DFT (r2SCAN) gives Fe$_2$Ir (space group Cmcm) an EFG tensor eigenvalue V$_{zz}$ for Ir of 1.58 ×10²¹ V/m², a η$_Q$(Ir) of 0.45, an abs(C$_Q$) for Ir of 31.2 MHz and a highest ν$_{NQR}$(Ir) of 16.1 MHz.